Simulation summary

| formula | symmetry | method | result |
|---|---|---|---|
| Ca2MnO3Cl | P4/nmm | r2SCAN+U+rVV10 | effective hole mass parallel to the ab plane 7.9 m_0; hole effective mass along the c axis 10 m_0 |
| radium bismuth tantalum oxide (Ra₂BiTaO₆) | R3̄ | r2SCAN | effective hole mass parallel to the ab plane 0.40 m_0; hole effective mass along the c axis 0.41 m_0 |
| copper iridium sulfide (CuIrS₂) | P2₁/m | r2SCAN | m_h at 7° to [001] 0.61 m_0; hole effective mass along [010] 0.93 m_0; hole effective mass at 7° from the normal to the bc plane 1.3 m_0 |
| lithium thorium fluoride (LiThF₅) | I4₁/a | r2SCAN | effective hole mass parallel to the ab plane 6.7 m_0; hole effective mass along the c axis 5.6 m_0 |
| Sr₂La₂MgMnO₈ | Pmm2 | r2SCAN+U | hole effective mass along the c axis 2.8 m_0; hole effective mass along [010] 3.8 m_0; hole eff. mass (a direction) 9.8 m_0 |
| Ra2HgO2I2 | C2/m | r2SCAN+rVV10 | effective hole mass m_h parallel to [101̄] 1.6 m_0; hole effective mass along [010] 3.1 m_0; valence-band hole effective mass at an angle of 22° to the reciprocal axis c* 3.9 m_0 |
| strontium hafnate | Cmcm | r2SCAN | hole effective mass along [010] 1.7 m_0; hole effective mass along the c axis 1.9 m_0; hole eff. mass (a direction) 14 m_0 |
| SrPdIO₆ | C2 | r2SCAN | hole effective mass along [010] 13 m_0; hole band mass in a direction inclined at 8° to [100] 29 m_0 |
| 1T-ZrSe2 | P-3m1 | r2SCAN+rVV10 | effective hole mass parallel to the ab plane 1.9 m_0; hole effective mass along the c axis 0.22 m_0 |
| V3MoO6 | R3 | r2SCAN+U | effective hole mass parallel to the ab plane 3.0 m_0; hole effective mass along the c axis 4.1 m_0 |
| TlYO3 | R-3 | r2SCAN | effective hole mass parallel to the ab plane 3.1 m_0; hole effective mass along the c axis 3.3 m_0 |
| strontium terbium protactinium phosphide (Sr₂TbPaP₄) | P2/m | r2SCAN+rVV10 | hole effective mass m_h* at 12° to the [101] axis 0.24 m_0; hole effective mass along [010] 0.59 m_0; hole effective mass m_h* at 10° to the [101̄] axis 2.1 m_0 |
| cesium lithium niobium oxide (CsLi₄NbO₅) | P1̄ | r2SCAN | hole band mass in a direction inclined at 2° to [100] 1.4 m_0; effective mass of holes at 10° to the ac-plane normal 18 m_0 |
| Sm₂Co(SO₄)₂(TeO₃)₂ | P1̄ | r2SCAN+U | hole eff. mass (a direction) 6.4 m_0; hole effective mass m_h* at 15° to the [011̄] axis 20 m_0 |
| cesium palladium fluoride (CsPd₂F₅) | Imma | r2SCAN | hole eff. mass (a direction) 0.51 m_0; hole effective mass along the c axis 14 m_0; hole effective mass along [010] 21 m_0 |
| Ca3ThPu2N6 | C2/m | r2SCAN | hole effective mass m_h* at 19° to the [101] axis 0.37 m_0; hole effective mass along [010] 1.2 m_0; hole effective mass m_h* at 22° to the [101̄] axis 4.8 m_0 |
| CsNdMgTe3 | Cmcm | r2SCAN+rVV10 | hole eff. mass (a direction) 0.24 m_0; hole effective mass along [010] 2.2 m_0; hole effective mass along the c axis 3.2 m_0 |
| SrTi3(BO3)4 | C2 | r2SCAN+U | valence-band hole effective mass at an angle of 14° to the reciprocal axis c* 14 m_0 |
| francium lead chloride (Fr₂PbCl₄) | I4/mmm | r2SCAN+rVV10 | effective hole mass parallel to the ab plane 0.24 m_0 |
| MnGe₂O₆ | C2/c | r2SCAN+U | hole effective mass along [010] 4.7 m_0; m_h at 5° to [001] 5.4 m_0; hole effective mass at 5° from the normal to the bc plane 10 m_0 |
| NH₄YbP₂O₇ | P2₁/c | r2SCAN | hole effective mass m_h* at 13° to the [101] axis 16 m_0; hole effective mass along [010] 19 m_0 |
| Ac(HF)(BF₄)₂F | P2₁/m | r2SCAN | hole effective mass along [010] 2.5 m_0 |
| C₁₆H₇CuN₉ | P1̄ | r2SCAN+rVV10 | hole band mass in a direction inclined at 2° to [100] 3.4 m_0; m_h at 7° to [001] 12 m_0 |
| rubidium gallium bromide (Rb₅GaBr₆) | C2/m | r2SCAN+rVV10 | valence-band hole effective mass at an angle of 10° to the reciprocal axis c* 4.8 m_0; hole band mass in a direction inclined at 10° to [100] 6.2 m_0; hole effective mass along [010] 29 m_0 |
| yttrium copper sulfide (Y₂CuS₄) | P2₁/c | r2SCAN | hole effective mass along [010] 2.0 m_0; valence-band hole effective mass at an angle of 10° to the reciprocal axis c* 2.1 m_0; hole band mass in a direction inclined at 10° to [100] 3.9 m_0 |
| TlGaSiO₄ | P31c | r2SCAN | effective hole mass parallel to the ab plane 4.5 m_0; hole effective mass along the c axis 1.4 m_0 |
| MgFeV(P₂O₇)₂ | P1 | r2SCAN+U | hole band mass in a direction inclined at 7° to [100] 12 m_0; valence-band hole effective mass at an angle of 9° to the reciprocal axis c* 39 m_0 |
| silver phosphide (AgP₁₀) | P1̄ | r2SCAN+rVV10 | effective mass of holes at 19° to the ac-plane normal 0.74 m_0; hole effective mass m_h* at 4° to the [101̄] axis 1.9 m_0; hole effective mass m_h* at 30° to the [110] axis 17 m_0 |
| Co₃B₇O₁₃I | R3c | r2SCAN+U | effective hole mass parallel to the ab plane 8.1 m_0; hole effective mass along the c axis 12 m_0 |
| HgGeBr₂ | R3m | r2SCAN+rVV10 | effective hole mass parallel to the ab plane 0.68 m_0; hole effective mass along the c axis 1.2 m_0 |
| Cs2SeBr2Cl4 | I4/mmm | r2SCAN+rVV10 | effective hole mass parallel to the ab plane 2.8 m_0; hole effective mass along the c axis 0.99 m_0 |
| C₅H₅N₉ | P1̄ | r2SCAN+rVV10 | hole effective mass m_h* at 25° to the [111] axis 4.8 m_0; effective mass of holes at 28° to the ac-plane normal 14 m_0; hole effective mass m_h* at 17° to the [101̄] axis 25 m_0 |